Computed values

| formula | system | theory | remark | ¹⁷O isotropic hyperfine coupling constant [MHz] | ¹⁷O hyperfine tensor eigenvalue closest to zero [MHz] | oxygen-17 principal hyperfine parameter A of intermediate magnitude [MHz] | principal ¹⁷O HFCC (largest in magnitude) [MHz] |
|---|---|---|---|---|---|---|---|
| amorphous indium gallium zinc oxide with an atomic ratio of In:Ga:Zn = 5:1:3 | O atom (neighbours Zn at 2.08 Å (which has 4 O), In at 2.17 Å (4 O), In at 2.22 Å (5 O), In at 2.35 Å (5 O); 2.0 Å from the defect) at an O vacancy (charge +1; the missing O was bonded to 4 In; nearest metals In at 1.9 Å, In at 2.1 Å, In at 2.1 Å, In at 2.5 Å and Zn at 3.2 Å) | LAK on r²SCAN geometries | not checked against measurements; a learned potential made the glass; the structure isn't a minimum in HSE06; it may ionize in a larger cell; this form is never the stable one in HSE06 | -78.0 | -68.0 | -68.0 | -98.0 |
| non-crystalline In-Zn oxide of metal composition In:Zn = 1:3 | O atom (neighbours Zn at 2.06 Å (which has 4 O), In at 2.11 Å (5 O), In at 2.25 Å (6 O), In at 2.33 Å (6 O), Zn at 2.50 Å (5 O); H at 2.30 Å; 2.3 Å from the defect) at interstitial H (charge 0; as H on metal; nearest metals Zn at 1.7 Å, Zn at 1.8 Å, Zn at 2.8 Å, Zn at 2.9 Å and In at 2.9 Å) | r²SCAN | a learned potential made the glass; the structure isn't a minimum in HSE06; this form is never the stable one in HSE06 | -39.7 | -22.6 | -22.6 | -73.9 |
| non-crystalline In-Ga oxide of metal composition In:Ga = 1:5 | O atom (neighbours Ga at 1.83 Å (which has 4 O), Ga at 1.85 Å (4 O), In at 2.18 Å (5 O); 3.12 Å from the defect) at an O vacancy (charge +1; the missing O was bonded to 1 In and 2 Ga; nearest metals Ga at 2.1 Å, In at 2.1 Å, Ga at 2.6 Å, Ga at 2.9 Å and Ga at 3.4 Å) | LAK on r²SCAN geometries | not checked against measurements; a learned potential made the glass; it may ionize in a larger cell; this form is never the stable one in HSE06 | -61.3 | -58.2 | -58.6 | -67.2 |
| amorphous indium gallium zinc oxide with an atomic ratio of In:Ga:Zn = 2:1:3 | O atom (neighbours Ga at 1.90 Å (which has 4 O), Zn at 2.00 Å (4 O), Zn at 2.10 Å (4 O), In at 2.20 Å (3 O); 3.19 Å from the defect) at an O vacancy (charge +1; the missing O was bonded to 2 In and 2 Zn; nearest metals In at 1.9 Å, Zn at 2.1 Å, In at 2.4 Å, Zn at 2.5 Å and Zn at 3.5 Å) | LAK on r²SCAN geometries | not checked against measurements; a learned potential made the glass; this form is never the stable one in HSE06 | -43.8 | -34.4 | -34.8 | -62.2 |